| Formula | Case | Method | Remark | Lower limit of log10 of the uptake rate on W(110) over that on Si3N4 (250 °C) | Lower limit of log10 of the uptake rate on W(110) over that on Si3N4 (400 °C) | Lower limit of log10 of the uptake rate on W(110) over that on Si3N4 (550 °C) | Upper limit of log10 of the uptake rate on W(110) over that on Si3N4 (250 °C) | Upper limit of log10 of the uptake rate on W(110) over that on Si3N4 (400 °C) | Upper limit of log10 of the uptake rate on W(110) over that on Si3N4 (550 °C) |
|---|---|---|---|---|---|---|---|---|---|
| bare W(110) against amorphous Si3N4 having 4.3 NH2 and 4.3 NH sites per nm² | initial uptake of MoCl5 after the inhibitor thiophene (100 Pa; a full layer wherever it stays), P_prec = 10 Pa | transition-state theory on optB88-vdW//r2SCAN+rVV10 (no better than guessing on published processes) | r2SCAN+rVV10 missed its lab check on sticking probabilities; first steps on ideal surfaces, not a film's selectivity; one patch of a glass that a learned potential made; the limits are for a further step that takes 1 s or no time; the slab has a lower form; this approach missed its lab check on selectivity; uptake on Si3N4 may be too high; uptake on W(110) is rough | -1.4 | -5.0 | -6.9 | 0.0 | 0.0 | 0.4 |